DFT results

crystal & case & functional & remark & parent-crystal ΔE vs. bulk monoclinic (P21/c) [meV per cation] \\
\hline
free-standing HfO$_2$ slab (parent phase: polar orthorhombic Pca21, orientation: (011), cation layers: 3) & bulk P ∥ c, clean slab, +/− faces set by P as cut & PBEsol on r²SCAN+rVV10 geometries & not checked against measurements & 60.0 \\